We ran RPBE//rev-vdW-DF2 on the reaction Rh(Me-amd)* + O* → Rh* + CH3NC(CH3)(O)NCH3* on Rh(111) (Me-amd: N,N'-dimethylacetamidinate) (remark: the saddle is only one stage's, and another may be higher; the barrier may be too low, as DFT didn't follow the whole path; DFT didn't follow the whole path; the top lies below the separated reactants or products) and found that its Ea relative to separately adsorbed reactants is 1.01 eV.
We ran optB88-vdW//rev-vdW-DF2 on the reaction MoF5* + AlH3* → AlH3F* + MoF4* on Mo(110) (remark: the same calculation in rev-vdW-DF2 missed its lab check; a reactant or product has no intact minimum; further bonds break past the saddle) and found that its Ea relative to separately adsorbed reactants is 0.72 eV.
We ran rev-vdW-DF2 on the reaction TaI* + H* → Ta* + HI* on Si-terminated TaSi2(10-12) (remark: this method missed its lab check) and found that its Ea relative to separately adsorbed reactants is 2.70 eV.
When the reaction TaCl5* + AlCl3* → AlCl4* + TaCl4* on the Al-terminated Al3Ta(110) surface is calculated with optB88-vdW//rev-vdW-DF2 (remark: the same calculation in rev-vdW-DF2 missed its lab check; close to its periodic image, so may depend on the cell's size; the barrier may be too low, as DFT didn't follow the whole path), the Ea relative to separately adsorbed reactants is 0.65 eV.
We ran RPBE//rev-vdW-DF2 on the surface reaction between AlH3F* and WOF3* giving WHOF3* and AlH2F* on tungsten (110) (remark: the saddle is only one stage's, and another may be higher; DFT didn't follow the whole path) and found that its Ea relative to separately adsorbed reactants is 1.48 eV.
When the reaction Co(CH2CHCH2)* + H* → Co* + CH3CHCH2* on Co/Si-terminated CoSi(100) is calculated with r2SCAN+rVV10//rev-vdW-DF2 (remark: the same calculation in rev-vdW-DF2 missed its lab check; the energy of spin polarization is rev-vdW-DF2's; may be too high, as its change with spin is borrowed; the saddle is only one stage's, and another may be higher; DFT didn't follow the whole path; the saddle is mainly another motion than the bond's breaking; the slab's lower magnetic state isn't used), the Ea relative to separately adsorbed reactants is 1.16 eV.
We ran r2SCAN+rVV10//rev-vdW-DF2 on TiF2(a) + H(a) → TiF(a) + HF(a) on C54 TiSi2(111) (Si-terminated) (remark: the same calculation in rev-vdW-DF2 missed its lab check; the saddle is only one stage's, and another may be higher; DFT didn't follow the whole path) and found that its Ea relative to separately adsorbed reactants is 1.41 eV.
When the reaction H2O* + Cl* → HCl* + OH* on the Ni(111) surface is calculated with rev-vdW-DF2 (remark: this method missed its lab check), the Ea relative to separately adsorbed reactants is 1.31 eV.
We ran r2SCAN+rVV10//rev-vdW-DF2 on the RhF6 + AlCl2 → RhF5 + AlCl2F reaction with all species adsorbed on Al/Rh-terminated RhAl(110) (remark: the same calculation in rev-vdW-DF2 missed its lab check; only an estimate, as no saddle converged; the top lies below the separated reactants or products) and found that its Ea relative to separately adsorbed reactants is -1.39 eV.
We ran r2SCAN+rVV10//rev-vdW-DF2 on the reaction Ru(C2H5)Cp(CO)2* + O* → Ru(C2H4)Cp(CO)2* + OH* on Ru(10-15) (remark: the same calculation in rev-vdW-DF2 missed its lab check) and found that its Ea relative to separately adsorbed reactants is 2.15 eV.
We ran optB88-vdW//rev-vdW-DF2 on the elementary step Al(CH3)3I* + TiI3* → Al(CH3)2I* + Ti(CH3)I3* on the Al-terminated (110) surface of γ-TiAl (remark: the same calculation in rev-vdW-DF2 missed its lab check; the saddle is only one stage's, and another may be higher; a lower minimum lies just before the saddle; DFT didn't follow the whole path; a reactant or product has no intact minimum) and found that its Ea relative to separately adsorbed reactants is 0.10 eV.
We ran rev-vdW-DF2 on the reaction Ti(N(CH3)2)N* + H* → TiN* + HN(CH3)2* on N/Ti-terminated TiN(100) (remark: this method missed its lab check; the saddle is only one stage's, and another may be higher; DFT didn't follow the whole path) and found that its Ea relative to separately adsorbed reactants is 1.07 eV.
When the surface reaction NiCl2* + H* → NiCl* + HCl* on the Si-terminated NiSi2(111) surface is calculated with RPBE//rev-vdW-DF2, the Ea relative to separately adsorbed reactants is 1.54 eV.
We ran optB88-vdW//rev-vdW-DF2 on the reaction CuI* + SiH3* → Cu* + SiH3I* on Cu(111) (remark: the same calculation in rev-vdW-DF2 missed its lab check) and found that its Ea relative to separately adsorbed reactants is 1.08 eV.
We ran rev-vdW-DF2 on the elementary step Ti(CH3)2* + H* → Ti(CH3)* + CH4* on TiSi(210) with Si termination (b < c < a setting) (remark: this method missed its lab check; the saddle is only one stage's, and another may be higher; a lower minimum lies just before the saddle; DFT didn't follow the whole path) and found that its Ea relative to separately adsorbed reactants is 0.70 eV.
When the Si3H8* + I* -> SiH3SiH2SiH2* + HI* step on the Si-terminated tetragonal MoSi2(112) slab is calculated with rev-vdW-DF2 (remark: this method missed its lab check), the Ea relative to separately adsorbed reactants is 1.14 eV.
We ran r2SCAN+rVV10//rev-vdW-DF2 on the reaction Ir(MeCp)(chd)* + O* → Ir(cyclo[CH2CHCHCHCHCH])(MeCp)* + OH* on Ir(211) (chd: 1,3-cyclohexadiene) (remark: the same calculation in rev-vdW-DF2 missed its lab check; a much lower path may exist) and found that its Ea relative to separately adsorbed reactants is 1.80 eV.
When the step H2(ad) + Cl(ad) → HCl(ad) + H(ad) on the Si termination of IrSi(011) (axis convention b < a < c) is calculated with rev-vdW-DF2 (remark: this method missed its lab check), the Ea relative to separately adsorbed reactants is 0.94 eV.
We ran r2SCAN+rVV10//rev-vdW-DF2 on the reaction MoH* + H* → Mo* + H2* on Mo/N-terminated β-Mo2N(001) (remark: the same calculation in rev-vdW-DF2 missed its lab check; only an estimate, as no saddle converged) and found that its Ea relative to separately adsorbed reactants is 0.92 eV.
When the reaction SiN(CH3)2* + H* → HN(CH3)2* + Si* on Si-terminated CoSi2(111) is calculated with r2SCAN+rVV10//rev-vdW-DF2 (remark: the same calculation in rev-vdW-DF2 missed its lab check), the Ea relative to separately adsorbed reactants is 1.35 eV.
When the reaction AlH(CH3)2F* + TiF3* → Ti(CH3)F3* + AlH(CH3)F* on the Al-terminated Al3Ti(110) surface is calculated with rev-vdW-DF2 (remark: this method missed its lab check), the Ea relative to separately adsorbed reactants is 0.31 eV.
We ran rev-vdW-DF2 on the reaction NiCp(NO)* + H* → Ni(NO)* + CpH* on Ni/Si-terminated NiSi(111) (remark: this method missed its lab check; the path may rise further; a lower path, on which other bonds change too, may exist; only an estimate, as no saddle converged; further bonds break past the saddle) and found that its Ea relative to separately adsorbed reactants is 1.77 eV.
When the reaction Co(Cp)* + H* → Co* + CpH* on Co(0001) is calculated with rev-vdW-DF2 (remark: this method missed its lab check; only an estimate, as no saddle converged), the Ea relative to separately adsorbed reactants is 1.23 eV.
When the Al(CH3)2 + ScBr3 → Al(CH3)2Br + ScBr2 reaction with all species adsorbed on Al/Sc-terminated Al3Sc(111) is calculated with r2SCAN+rVV10//rev-vdW-DF2 (remark: the same calculation in rev-vdW-DF2 missed its lab check; the saddle is only one stage's, and another may be higher; a lower path, on which other bonds change too, may exist; DFT didn't follow the whole path), the Ea relative to separately adsorbed reactants is 1.17 eV.